Calculated properties

formula & symmetry & theory & result \\
\hline
strontium indium silicide (Sr$_2$InSi$_2$) & P4/mbm & DFT (r2SCAN) & magnitude of the In quadrupole coupling constant 172 MHz; highest ν$_{NQR}$(In) 28.6 MHz; zz component of the Si electric-field-gradient tensor in its principal axis system -4.57 ×10²¹ V/m²; asymmetry parameter of the electric field gradient at Si 0.73 \\
lanthanum rhodium gallium germanide (La$_3$RhGa$_3$Ge$_2$) & P-62m & DFT (r2SCAN) & magnitude of the Ge quadrupole coupling constant 69.3 MHz; highest ν$_{NQR}$(Ge) 11.6 MHz \\
intermetallic Au$_2$GaBi & R-3m & DFT (r2SCAN) & magnitude of the Bi quadrupole coupling constant 63.3 MHz; highest ν$_{NQR}$(Bi) 10.6 MHz \\
intermetallic Ca$_2$Pd$_2$Al & Fdd2 & DFT (r2SCAN) & magnitude of the Pd quadrupole coupling constant 174 MHz; highest ν$_{NQR}$(Pd) 50.4 MHz; zz component of the Al electric-field-gradient tensor in its principal axis system -2.25 ×10²¹ V/m²; asymmetry parameter of the electric field gradient at Al 0.27; magnitude of the Al quadrupole coupling constant 7.97 MHz; highest ν$_{NQR}$(Al) 2.36 MHz \\
MgNiNpO6 & C2/c & r²SCAN+U & magnitude of the Ni quadrupole coupling constant 18.1 MHz; highest ν$_{NQR}$(Ni) 9.04 MHz \\
vanadium arsenide (VAs) & P-6m2 & DFT (r2SCAN) & magnitude of the As quadrupole coupling constant 26.0 MHz; highest ν$_{NQR}$(As) 13.0 MHz \\
lanthanum gallium antimonide (La$_2$GaSb$_4$) & P-4m2 & r²SCAN+rVV10 & magnitude of the Ga quadrupole coupling constant 2.15 MHz; highest ν$_{NQR}$(Ga) 1.07 MHz \\
BaSrGa2Ge2 & P63/mmc & DFT (r2SCAN) & magnitude of the Sr quadrupole coupling constant 9.33 MHz; highest ν$_{NQR}$(Sr) 1.56 MHz; zz component of the Ga electric-field-gradient tensor in its principal axis system 0.87 ×10²¹ V/m²; asymmetry parameter of the electric field gradient at Ga 0.00; magnitude of the Ga quadrupole coupling constant 3.59 MHz; highest ν$_{NQR}$(Ga) 1.80 MHz \\
nickel palladium silicide (NiPdSi$_2$) & Pmc2$_1$ & DFT (r2SCAN) & magnitude of the Pd quadrupole coupling constant 46.0 MHz; highest ν$_{NQR}$(Pd) 13.1 MHz \\
intermetallic Mg$_2$NbRh$_3$ & P-3m1 & DFT (r2SCAN) & magnitude of the Nb quadrupole coupling constant 17.8 MHz; highest ν$_{NQR}$(Nb) 2.97 MHz \\
CaIr2O6 & P-31m & DFT (r2SCAN) & magnitude of the O quadrupole coupling constant 4.10 MHz; highest ν$_{NQR}$(O) 1.10 MHz \\
Ba8NiAu2Zn & P2/m & DFT (r2SCAN) & magnitude of the Zn quadrupole coupling constant 5.84 MHz; highest ν$_{NQR}$(Zn) 1.60 MHz \\
ZnSb$_2$F$_{12}$ & P-1 & r²SCAN+rVV10 & magnitude of the Sb quadrupole coupling constant 68.7 MHz; highest ν$_{NQR}$(Sb) 20.4 MHz \\
CmCuZnP2 & P3m1 & DFT (r2SCAN) & magnitude of the Zn quadrupole coupling constant 1.60 MHz; highest ν$_{NQR}$(Zn) 0.479 MHz \\
LiBiNpS4 & Imma, #74 & r²SCAN+rVV10 & magnitude of the Bi quadrupole coupling constant 73.3 MHz; highest ν$_{NQR}$(Bi) 11.2 MHz \\
sodium scandium zirconium telluride (Na$_3$Sc$_3$ZrTe$_8$) & R-3m & r²SCAN+rVV10 & magnitude of the Sc quadrupole coupling constant 3.70 MHz; highest ν$_{NQR}$(Sc) 0.777 MHz; zz component of the Zr electric-field-gradient tensor in its principal axis system -1.31 ×10²¹ V/m²; asymmetry parameter of the electric field gradient at Zr 0.00; magnitude of the Zr quadrupole coupling constant 5.57 MHz; highest ν$_{NQR}$(Zr) 1.67 MHz \\